Calculations on a Ti substitutional on Sc (TiSc) (site 3 of 4) in yttrium scandium nitride (YSc₇N₈) (Pmmm) (1/14 substitution) with DFT-r2SCAN yield an a-axis length of 3.199 Å, a b of 4.541 Å, a unit-cell edge length c of 12.83 Å, an average bond length at the dopant site (6 nearest neighbors) of 2.187 Å and a relative change in volume per atom of -1.347 %.

Calculations on intermetallic PdCu₆Zn (P6̄m2) with HISS yield an electronic DOS in a window of about ±0.4 eV centered on the Fermi energy of 0.226 states/eV per atom.

With TM, we obtain for Zr₄C₂O (P1̄) an electronic DOS in a window of about ±0.4 eV centered on the Fermi energy of 0.342 states/eV per atom.

Calculations on U2S3OCl4 (R3m) with MS2 (remark: doubtful: it includes the strain energy of another functional's geometry) yield a formation enthalpy of -1.27 eV/atom.

With DFT-r2SCAN, we obtain for Co4InS8 (F-43m) an a-axis length of 9.713 Å.

Calculations on the (001) surface of ZrTa5Mo6 (Immm) (6.8 Å film) with HSE03 yield a theoretical bandgap energy of 0.00 eV.

Calculations on In5PAs3Sb (Imm2) with PET-OMat-S (machine-learned potential) (remark: without LO-TO splitting) yield a highest phonon wavenumber at q = 0 (without LO–TO splitting) of 277 cm⁻¹.

Calculations on intermetallic NbW₂Mo₄ (Fmmm) with DFT-PBEsol yield a cell volume per atom of 15.7 Å^3/atom.

With DFT (LDA), we obtain for a neutral Se-on-Te antisite (SeTe) (next to 2 Mo and 1 W) in a sheet of WMo₂Se₃Te₃ (27-atom supercell, elemental reference states) (remark: doubtful: it includes the strain energy of another functional's geometry) a formation energy E_f of -0.64 eV.

With HSE12s, we obtain for a (001) film of Ba2Sr2Zn (about 13 Å thick (on the ordered crystal's own axes)) an E_vac − E_F of 2.60 eV.

Calculations on the (110) surface of Hf3Zr2C2N3 (I4mm) (6.8 Å film) with DFT-HSE06 (remark: doubtful: it includes the strain energy of another functional's geometry) yield a surface energy of 1.65 J m-2.

With WC, we obtain for a Pb₂CdSeTe₂(112̄0) slab (P3m1) (film 4.4 angstroms in thickness) an electron affinity χ of 3.87 eV.

Calculations on yttrium indium selenide (Y₈InSe₄) (I4/m) with DFT-PBEsol yield a bulk modulus of 65 GPa.

With DFT (LDA), we obtain for a neutral Mn-on-Ca antisite (MnCa) in a sheet of calcium manganese iodide (Ca₂MnI₆) (supercell size: 36 atoms) an electron affinity χ of 4.20 eV.

Calculations on a C substitutional on N (CN) (site 3 of 6) in hafnium zirconium nitride (Hf₂Zr₂N₃) (Cm) (1/18 substitution) with DFT-r2SCAN yield a substitution energy of 1.67 eV.

With HISS, we obtain for nickel zirconium tin oxide (Ni₂ZrSnO₆) (R3) (remark: not the ground state) a theoretical widest band gap in the vicinity of the Fermi level of 5.359 eV, a theoretical gap between the highest occupied and lowest unoccupied levels of 5.359 eV and a maximum spin magnetic moment on a single atom of 1.767 μB.

Calculations on the (1 0 1) surface plane of palladium silicide (Pd₄Si) (P4/nbm) (film 9.1 angstroms in thickness) with DFT-HSE06 yield a theoretical bandgap energy of 0.00 eV.

With DFT-r2SCAN, we obtain for GeSnSiC₃ (P1) a cell volume per atom of 13.0 Å^3/atom.

With DFT-r2SCAN, we obtain for a neutral interstitial H atom (Hᵢ) in intermetallic Mg₅Zn (P4/mmm) (supercell size: 54 atoms) a maximum atomic displacement in the host lattice of 0.063 Å.

Calculations on a Li substitutional on Cu (LiCu) in intermetallic Ti₅Cu (Cmmm) (1/6 substitution) with r²SCAN+rVV10 yield a substitution energy of 1.32 eV.

Calculations on an Al substitutional on Sn (Al_Sn) in intermetallic TiV₅Sn₂ (P4̄m2) (1/8 substitution) with optB88-vdW (remark: doubtful: it includes the strain energy of another functional's geometry) yield a substitution energy of -0.77 eV.

Calculations on a neutral Th-on-Os antisite in ThOsSi3 (I4mm) (25-atom cell) with DFT-r2SCAN yield an electronic DOS in a window of about ±0.4 eV centered on the Fermi energy of 0.473 states/eV per atom.

With DFT-HSE06, we obtain for a neutral Ge-on-C antisite (GeC) (next to 1 C) in GeSi₈C₃ (Pmm2) (supercell size: 24 atoms) an electronic DOS in a window of about ±0.4 eV centered on the Fermi energy of 0.042 states/eV per atom.

Calculations on an As substitutional on Ge (AsGe) (site 1 of 11) in ordered Ge₀.₆₈₇₅Si₀.₃₁₂₅ (P1) (1/44 substitution) with GFN1-xTB (tight binding) yield a theoretical widest band gap in the vicinity of the Fermi level of 0.243 eV and a theoretical gap between the highest occupied and lowest unoccupied levels of 0.000 eV.

With PET-OMat-S (machine-learned potential), we obtain for La2CeIn2 (Immm) (remark: doubtful: it relaxed to a cell whose proportions differ from the given one's by over 8%) a cell volume per atom of 32.9 Å^3/atom.

Calculations on a (001)-cut slab of intermetallic Mg₂Sc₂Zr (approximately 11 Å thick, indexed in the ordered unit cell, with Hg on the outermost Mg sites) with DFT-PBEsol yield an average nearest-neighbour interatomic distance of 3.005 Å, a height difference Δz between the highest and lowest atoms of 8.192 Å and a separation between a replacement atom and the closest atom in the rest of the thin film of 2.967 Å.

Calculations on an intermetallic Y₂IrNi(0 1 0) slab (P2₁/m) (film 8.1 angstroms in thickness) with vdW-DF yield an E_vac − E_F of 2.76 eV.

With HSE06+D3, we obtain for an ultrathin sheet of SnTeS₄ (P2/m) (2L) an average nearest-neighbour interatomic distance of 2.580 Å, a height difference Δz between the highest and lowest atoms of 9.121 Å and a mean interlayer distance of 6.116 Å.

Calculations on a neutral interstitial Li atom (Liᵢ) in aluminum sulfide (Al₂S₃) (R3̄) (Al-rich case, periodic cell with 70 atoms) with AM05 (remark: doubtful: it includes the strain energy of another functional's geometry) yield a formation energy E_f of -0.35 eV.

Calculations on Sn2ZrF8 (C2/m) with SCAN+rVV10 (remark: doubtful: it includes the strain energy of another functional's geometry) yield a formation enthalpy of -3.12 eV/atom.

With WC, we obtain for an intermetallic Ta₅W₄Cu(1 1 0) slab (P4/mmm) (film 9.1 angstroms in thickness) an E_vac − E_F of 4.53 eV.

Calculations on a neutral Se vacancy defect (VSe) in lithium zinc gallium selenide (LiZn₂GaSe₄) (I4̄2m) (40-atom supercell, elemental reference states) with r²SCAN+D4 (remark: doubtful: it includes the strain energy of another functional's geometry) yield a formation energy E_f of 3.36 eV.